Simulation summary

1. GeH4 + O → GeH3 + OH abstraction transition state in the gas phase, on the triplet potential energy surface: ωB97X-D3(BJ) breaking Ge–H bond length 1.58 Å, breaking-bond Ge-H MBO 0.79, interatomic distance R(O-H) of the incipient bond 1.58 Å, BO_Mayer(O–H) of the forming bond 0.18
2. transition state in the aqueous cleavage of the Ge-H bond of Ge(SiH3)3-H (a cluster model of SiGe) by water (helped by H3PO4), 3 further explicit waters, etchant at 1 mol/L, direct path with no adduct; at this point: Ge-O forms, Ge-H breaks and H transfer: B3LYP-D4/C-PCM Ge–H(leaving group) distance 1.884 Å, magnitude of the imaginary frequency ν‡ 558 cm-1, germanium–oxygen separation along the forming bond 2.319 Å, angle between the incoming and leaving groups at the reaction center 176 degrees